Simulation summary

1. tetragonal Au2SrSi2(0 0 1) in #139, terminated by a half-occupied layer of Au, with Si beneath: DFT (r2SCAN) tensile surface stress averaged over directions -1.2 N/m
2. monoclinic BaB2Se4 in #9, Br incorporated on the Se sublattice, Wyckoff position 4a at (0.1, 0.22, 0.53), chemical potentials most favourable to the defect: r2SCAN+rVV10 with HSE06 band edges formation energy with Fermi level in mid gap 1.59 eV
3. cubic Al6Ca4O13 in #217, interstitial Al: r2SCAN with HSE06 band edges unpaired electrons (charge +3) 0.00, unpaired electrons (charge +2) 1, unpaired electrons (charge +1) 0.00
4. Janus SnSeS, vacancy on the Sn sublattice: r2SCAN+rVV10 with HSE06 band edges transition level above valence band (+4/+2) 0.11 eV, transition level below conduction band (+4/+2) 1.51 eV, transition level above valence band (+2/+1) 0.49 eV, transition level below conduction band (+2/+1) 1.14 eV, transition level above valence band (+1/0) 0.68 eV, transition level below conduction band (+1/0) 0.95 eV
5. inverse spinel Ga2MgO4 in #74, Si incorporated on the Ga sublattice, 4e (0, 0.25, 0.63): hybrid DFT (HSE06) transition level above valence band (+1/0) 4.51 eV, transition level below conduction band (+1/0) 0.04 eV
6. tetragonal Ni2La3B2N3(1 0 1) in #139, Ni-terminated, with B beneath and, on the other side, La-terminated, with N and La beneath: DFT (r2SCAN) mean surface energy 1.58 J/m², mean tensile surface stress averaged over directions 0.8 N/m
7. tetragonal AlCuGeSe4(1 1 0) in #82, terminated by a half-occupied layer of AlSe2, with Se beneath: DFT (r2SCAN) work function 5.72 eV
8. AgScSe2 in P-3m1, (10-10) surface, ending in Se over AgSc, from the bulk band edges: DFT (r2SCAN) electron affinity 4.62 eV